DFT results

Calculations on an O atom (bonded to 3 In and 1 Zn; 3.47 Å from the defect) at an O vacancy holding one H (charge -1; as H on metal; the missing O was bonded to 1 In, 1 Ga and 2 Zn; nearest metals Ga at 1.7 Å, Zn at 1.9 Å, In at 2.4 Å, Zn at 2.5 Å and Ga at 3.5 Å) in amorphous InGaZnO4 (cooled at 3 K/ps) with r2SCAN (remark: such values missed their lab check; a learned potential made the glass; it may ionize in a larger cell; metals trap two of the electrons, and in HSE06 such forms are almost never as stable as charge +1) yield a ¹⁷O quadrupole coupling constant (C_Q) of 2.23 MHz and an asymmetry parameter η of the electric field gradient tensor of 0.85.